First-principles data

[vdW-DF-C09] NiVSi in #189 (remark: not the ground state): net magnetic moment = 0.20 μB/atom